Simulation summary

Compound & Symmetry & Functional & E$_f$ [eV/atom] \\
\hline
Ti$_2$Si & I4/mcm & PET-OMat-S (machine-learned potential) & -0.7 \\